| Crystal | Symmetry | Functional | Volume per atom [Å3/atom] |
|---|---|---|---|
| Cm3TaO7 | C222_1, No. 20 | DFT-r2SCAN | 14.4 |